Computed values

According to r²SCAN+rVV10 on rescaled r²SCAN geometries, the V_Ta–Cl complex in tantalum disilicide (P6$_2$22) (remark: not checked against measurements) has a base-10 logarithm of the number of vacancies per host atom needed to bind half of the chlorine atoms at 100 °C of -58.0, a base-10 logarithm of the number of vacancies per host atom needed to bind half of the chlorine atoms at 400 °C of -32.4 and a base-10 logarithm of the number of vacancies per host atom needed to bind half of the chlorine atoms at 800 °C of -20.6.

According to PBEsol on rescaled r²SCAN geometries, Cl trapped at a vacancy of Al in Ni2Al3 (P-3m1) (the lowest of the inequivalent Al sites) (remark: not checked against measurements; the lowest interstitial has a host atom off its site, which may take a high barrier to reach; in the undisturbed crystal it would dissolve less, bind to vacancies much more strongly and perhaps move faster; includes the vacancy's move to another kind of site) has a base-10 logarithm of the number of vacancies per host atom needed to bind half of the chlorine atoms at 100 °C of -33.2, a base-10 logarithm of the number of vacancies per host atom needed to bind half of the chlorine atoms at 400 °C of -18.6 and a base-10 logarithm of the number of vacancies per host atom needed to bind half of the chlorine atoms at 800 °C of -11.8.

According to r2SCAN, one chlorine atom captured by a single vacancy in titanium (P6$_3$/mmc) (remark: not checked against measurements) has a base-10 logarithm of the number of vacancies per host atom needed to bind half of the chlorine atoms at 100 °C of -16.5, a base-10 logarithm of the number of vacancies per host atom needed to bind half of the chlorine atoms at 400 °C of -9.6 and a base-10 logarithm of the number of vacancies per host atom needed to bind half of the chlorine atoms at 800 °C of -6.5.